Computed values

With DFT-r2SCAN, we obtain for a Si dangling bond (backed by two Si and one Ge, a model of the Pb1 centre) near the interface of SiO₂/Si₀.₅Ge₀.₅(001) strained to Si (1.0 Å into the Si0.5Ge0.5 from interface 1, total charge 0, reaction: Si• + HF → Si-F + H) (remark: one path at one site in one model; the released atom ends up bonded, not free; not checked against measurements) a reaction energy (final less initial state) of 0.19 eV.
With harmonic transition-state theory on optB88-vdW//rev-vdW-DF2, we obtain for the reaction Ru(acac)3* → Ru(acac)2* + acac* on Al-terminated RuAl(100) precovered with 2.5 CH3 per nm² (1.61 nm² cell, acac: acetylacetonate) (remark: the same calculation in rev-vdW-DF2 missed its lab check on clean surfaces' barriers; any barrier to entering the layer is left out; DFT didn't follow the whole path; may be too fast, as any rise to the separated fragments isn't counted) a log10 of the reaction probability per collision from the gas (300 °C, if the layer doesn't block it) of 0.0.
With DFT-PBEsol, we obtain for Ru [Fm-3m] (in biaxial tension in (111), equal strains in the plane, free along its normal) (remark: not checked against measurements; in r2SCAN an instability sets in before the peak) an ideal biaxial strength (first peak of the true stress) of 45.9 GPa and an engineering biaxial strain at the peak stress of 14 %.
With r²SCAN+rVV10, we obtain for the reaction O-SiMe(OMe)2* + O3 → O-Si(OMe)2(OOOMe)* (oxidant's insertion; following O-H* + SiMe(OMe)3 → O-SiMe(OMe)2* + MeOH; the grafted Si is bonded to one O of the surface) on α-cristobalite SiO2(101) with 4.9 single silanols per nm² (1.63 nm² cell) (remark: not checked against measurements) an adsorption energy before reaction (negative if bound) of -0.30 eV.
Calculations on a surface Zn atom (bonded to 4 O; 1.3 Å below the adsorbate-free surface's top heavy atom; Zn-O 1.98 to 2.10 Å) beside the adsorbed product of the step OH* + AcOH → OAc* + H2O on hydroxylated wz-ZnO(0001) (5.6 μ-OH nm⁻²) (coverage 0.92 per nm²) with PBEsol ΔSCF on r²SCAN+rVV10 geometries (remark: the slab has an unscreened polarization field; the slab's own field lowers the top's lines by roughly 0.2 eV against the substrate's; the product may have lower forms) yield a core-level Zn 2p3/2 binding-energy shift (relative to the substrate's own line) of 0.66 eV.
With DFT-HSE06, we obtain for La_Ti in tetragonal perovskite TiBaO₃ (remark: the perfect host is probably unstable at 0 K; less sure for a partly filled d or f shell; the host's gap is unsure; not checked against measurements) a transition level above valence band (+1/-1) of 0.62 eV and a transition level below conduction band (+1/-1) of 2.73 eV.
With G0W0@ωB97X-D3(BJ)//ωB97X-D3(BJ), we obtain for gaseous MoCl5 (name: molybdenum pentachloride) (remark: not checked against measurements) a binding energy of occupied level 7 (counted from the highest, with levels of like energy grouped) of 13.2 eV, a binding energy of occupied level 8 (counted from the highest, with levels of like energy grouped) of 13.9 eV, a binding energy of occupied level 9 (counted from the highest, with levels of like energy grouped) of 14.3 eV, a binding energy of occupied level 10 (counted from the highest, with levels of like energy grouped) of 14.5 eV, a binding energy of occupied level 11 (counted from the highest, with levels of like energy grouped) of 14.5 eV and a binding energy of occupied level 12 (counted from the highest, with levels of like energy grouped) of 15.1 eV.
With r²SCAN on HSE06 geometries, we obtain for the B_Mg-Ga_Mg associate in MgO [Fm-3m] (charge +1, spin 1/2, about Cs symmetry, nucleus: O with 1 B at 1.53 Å and 5 Mg at 2.09 to 2.40 Å, 1.53 Å from the atom with the most spin, mean of 2 alike) (remark: this charge is never the stable one) a quadrupole coupling eQVzz/h of ¹⁷O of -4.24 MHz and a net spin on the atom (in its Voronoi cell) of 0.042 electrons.
With DD-PBE0 on HSE06 geometries, we obtain for Hg on Ge's site in rutile GeO2 [P42/mnm] (charge 0, spin 1, about D2h symmetry, nucleus: O with 3 Ge at 1.87 to 1.91 Å, 4.45 Å from the atom with the most spin, mean of 8 alike) an isotropic ¹⁷O hyperfine coupling a of -1.14 MHz, an axial ¹⁷O hyperfine coupling b (A∥ = a + 2b) of -1.21 MHz, a quadrupole coupling eQVzz/h of ¹⁷O of 7.99 MHz and a net spin on the atom (in its Voronoi cell) of 0.012 electrons.
Calculations on OH⁻-induced Si–Si cleavage of Si(SiH₃)(OH)₂-SiH₃ in water (cluster model for Si) (4 further explicit waters, etchant at 1 mol/L, associative path) with ωB97M-V/SMD//B3LYP-D4 (remark: this method missed its lab check) yield a Gibbs energy barrier at 25 °C (largest rise from the reactants or any minimum reached first) of 53.0 kJ/mol, a log10 of the Eyring rate per bond in s⁻¹ (25 °C, 1 mol/L of etchant) of 3.5 and a log10 of the second-order Eyring rate constant per bond in L mol⁻¹ s⁻¹ (25 °C, dilute limit) of 7.2.
Calculations on the recoil ejection of Hf from the surface of pristine monoclinic HfO₂(-111) (kick 50° from the outward normal at a random open azimuth to the Hf atom, which has 6 Hf-O bonds to the surface and lies 0.91 Å below the highest atom, 1.31 nm² cell at 0 K) with HSE06 on r²SCAN geometries (remark: not checked against measurements) yield a frozen-atom removal energy (to take neutral Hf far away with every atom frozen) of 24.69 eV.
With a mean-field microkinetic model on optB88-vdW//rev-vdW-DF2 (worse than guessing on published processes), we obtain for RuSi growth by thermal ALD on CsCl-type RuSi(110) with Ru/Si termination (RuH₂(PF₃)₄ pulsed first, SiH₂I₂ second) (doses: 10 Pa for 2 s then 100 Pa for 10 s, with 5 s purges) (remark: this model missed its lab check; growth from the precursor alone may be false; some by-products' volatility is assumed; unlimited, CVD-like growth from an endless supply of gas, off the film's composition; not yet steady) a net Ru growth per cycle (200 °C) of 0.86 atoms/nm² and a net Si growth per cycle (200 °C) of 1.3 atoms/nm².
Calculations on an O atom (bonded to 1 In and 3 Ga; 2.64 Å from the defect) at interstitial H (charge +1; as a hydroxyl; nearest metals Ga at 2.3 Å, In at 2.6 Å, Ga at 2.8 Å, Ga at 2.8 Å and Ga at 2.9 Å) in amorphous In-Ga-Zn oxide (In:Ga:Zn = 1:2:1) with DFT-r2SCAN (remark: such values missed their lab check; a learned potential made the glass) yield a quadrupole coupling C_Q of ¹⁷O of 2.04 MHz and a field-gradient asymmetry η of 0.35.
Calculations on the etch step CCl4(g) → CCl3 (on 2 Al) + Cl (on 1 Al), where the CCl3 is held only through its Cl, with no bond from its C to the surface (CCl4 breaking its C-Cl bond) on clean (10-10) facet of AlN (0.93 nm² cell) with r²SCAN+rVV10 yield a zero-point correction to the activation barrier (from the adsorbed state) of -0.02 eV, a zero-point correction to the transition-state energy (relative to the separated reactants) of -0.01 eV and a zero-point correction to the adsorption energy before reaction of 0.01 eV.
Calculations on the As_B-Be_B associate in zinc-blende BAs (charge -1, atom: Be with 4 As at 2.12 to 2.14 Å, part of the defect) with HSE06 ΔSCF on r²SCAN geometries (remark: such values missed their lab check, which had only other elements; one k-point can split like atoms by about 0.3 eV) yield a core-level Be 1s binding-energy shift (relative to Be on B's site at charge -1) of 0.23 eV.
With HSE06-D3(BJ)//r²SCAN+rVV10, we obtain for the etch step *Sn + *OH + HF(g) + HF(g) → *Sn-F + HF(g) + H2O(g) (HF turning OH into H2O, with a second HF as the proton's relay) on hydroxylated rutile SnO2(110), with 4.7 terminal OH and 4.7 bridging OH per nm² (1.29 nm² cell) (remark: sensitive to the slab's thickness) a lowest unoccupied level of the slab (after the step, with any gaseous product gone, relative to vacuum) of -5.25 eV.